Computed values

## Rb₂PbF₂I₄ (I4/mmm, tetragonal)
r2SCANh results
theoretical energy band gap: 1.26 eV